First-principles data

With MACE-MPA-0 (machine-learned potential), we obtain for VNb2CN2 in P-6m2 a minimum optical phonon frequency ω_min at the Γ point (imaginary modes negative) of 101.7 1/cm.
Calculations on CdHgSeTe in Pmm2 with PBEsol yield a volume of 31.3 A^3/atom.
Calculations on Ruddlesden-Popper strontium orthostannate in I4/mmm (under biaxial strain of +1% in the (001) plane) with rigid-ion Morse (force field) yield a volume of 15.2 A^3/atom.
With LDA, we obtain for Re2Cr in P-3m1 (+2.4% biaxial strain in the (10-10) plane, other dimensions held) a DOS within ~0.2 eV of EF of 1.121 states/eV per atom, a ΔE vs. the undeformed cell of 37.32 meV atom⁻¹ and an average in-plane stress (tensile positive) of 17.49 GPa.
With PET-OMat-S (machine-learned potential), we obtain for Ni2GeSi in Pmn2_1 a volume of 12.9 A^3/atom.
Calculations on HZO (HfZrO4) in Pmmn (under biaxial strain of -2% in the (001) plane) with HSE06@PBE yield a computed bandgap of 6.37 eV.
Calculations on In2GaAlN4 (indium gallium aluminum nitride) in Pm with r2SCAN+D3(BJ) yield a volume of 13.1 A^3/atom.
With PET-OMat-S (machine-learned potential), we obtain for RuNiSi4 (ruthenium nickel silicide) in P4/mmm a formation energy of -0.35 eV atom⁻¹.
Calculations on Sr2RuSnO6 (strontium ruthenium tin oxide) in C2/m (under biaxial strain of +2% in the (100) plane, other dimensions fixed) with PBE yield a mean NN distance of 2.145 Å, a shortest O–neighbor distance in the first coordination shell of 2.038 Å and a maximum distance from O to its first-shell neighbors of 2.141 Å.
With PBE, we obtain for R-Nb2O5 in C2/m (-2% biaxial strain in the (001) plane) (remark: doubtful) a ΔE vs. the undeformed cell of 12.98 meV atom⁻¹.
With r2SCAN+rVV10, we obtain for ScZnInO4 (scandium zinc indium oxide) in R3m (-2.4% [11-20] uniaxial strain) a ΔE vs. the undeformed cell of 3.480 meV atom⁻¹ and an applied uniaxial stress (σ > 0 for tension) of -3.746 GPa.
Calculations on CdHgZn2S4 in Cm with r²SCAN yield a shortest Hg–neighbor distance in the first coordination shell of 2.515 Å and a maximum distance from Hg to its first-shell neighbors of 2.545 Å.
Calculations on ZnGePAs in I212121 (-1% uniaxial strain along [010]) with PBE yield a maximum distance from Ge to its first-shell neighbors of 2.456 Å and a mean transverse normal strain of 0.313 %.
With PBE, we obtain for intermetallic Co2Ni11In9 in C2/m a volume of 14.9 A^3/atom.
Calculations on ScVAs2 in R-3m (+1.6% biaxial strain in the (0001) plane, other dimensions held) with PBEsol yield a DOS within ~0.2 eV of EF of 0.962 states/eV per atom, an average Fermi velocity of 2.050 10⁵ m/s, a spin polarisation in the vicinity of the Fermi level of 75.82 %, a highest spin magnetic moment among all atomic sites of 1.654 Bohr magnetons, a ΔE vs. the undeformed cell of 6.118 meV atom⁻¹ and an average in-plane stress (tensile positive) of 3.459 GPa.
Calculations on SiGe in Cm with PBE yield a theoretical density of 3.809 g cm⁻³, a mean NN distance of 2.398 Å, a length of lattice vector a of 13.13 Å, a b of 3.959 Å, a lattice constant c of 5.601 Å and a conventional unit-cell parameter β of 115.2 degrees.